Calculations on Mo2WS3Se3 (P3m1, trigonal) with LDA yield a theoretical width of the largest electronic gap close to E_F of 0.773 eV and a theoretical energy gap between occupied and unoccupied states of 0.773 eV. With r2SCAN, we obtain for the (10-10) surface of Al3PtTi2 (P6_3/mmc, hexagonal) (13.4 Å thick) a magnetic moment per atom of 0.39 μ_B/atom. With HSE12, we obtain for the (0001) surface of Rh3Ru4 (P6_3/m, hexagonal) (8.5 Å thick) a theoretical band gap E_g of 0.00 eV. With PBEsol, we obtain for the neutral point defect N_{i} in hexagonal trinickel nitride (calculated in a cell of 24 atoms) an electronic DOS in a window of about ±0.4 eV centered on the Fermi energy of 0.589 states/eV per atom. With DD-r²SCANH, we obtain for ZrAgCsF6 (P312, trigonal) a theoretical width of the largest electronic gap close to E_F of 9.030 eV and a theoretical energy gap between occupied and unoccupied states of 9.030 eV. With SOGGA, we obtain for the (001) surface of AuPd2La (Pmma, orthorhombic) (13.7 Å thick) a theoretical band gap E_g of 0.00 eV. Calculations on the point defect Ge_{P} in ε-oxovanadium(V) phosphate (Cc, monoclinic) (sublattice concentration 1/4) with r2SCAN yield an a of 7.307 Å, a unit-cell parameter b of 7.037 Å, a lattice parameter c of 7.326 Å, an avg. dopant–NN distance (4 neighbors) of 1.742 Å and a per-atom volume change ΔV/V_0 of 3.496 %. Calculations on the neutral point defect V_{Cu} (next to 12 Cu) in ZnCu7 (Fm-3m, cubic) (calculated in a cell of 32 atoms) with HSE12s yield an electronic DOS in a window of about ±0.4 eV centered on the Fermi energy of 0.228 states/eV per atom. With PBEsol, we obtain for PrMnSi (P4/nmm) a theoretical band gap E_g of 0.00 eV. With HSE06, we obtain for Al3MoTi2 (Cmmm, orthorhombic) (remark: doubtful: it includes the strain energy of another functional's geometry) a formation energy from the elements of -0.39 eV per atom. With LDA, we obtain for the (110) surface of InNi2Zr2 (Cmmm, orthorhombic) (11.3 Å thick) (remark: doubtful: it includes the strain energy of another functional's geometry) a surface formation energy of 2.16 J/m^2. With HSE06, we obtain for Te substituting for Se in Y2Ga2Se (R-3m) (1 in 7) an electronic DOS in a window of about ±0.4 eV centered on the Fermi energy of 0.189 states/eV per atom. With N12, we obtain for the (110) surface of Zn2IrY8 (C2/m, monoclinic) (14.5 Å thick) (remark: doubtful: it includes the strain energy of another functional's geometry) a surface formation energy of 1.20 J/m^2. Calculations on MgAgCl3 (P21/m) with PBEsol yield a shortest interatomic distance of 2.429 Å. Calculations on Pt5S4Se6 (P3m1) with r²SCAN+D3(BJ) yield an a of 3.656 Å and a lattice parameter c of 25.88 Å. With r²SCAN+SOC, we obtain for the (010) surface of IrTiSc (Pnma, orthorhombic) (8.6 Å thick) a WF of 3.85 eV.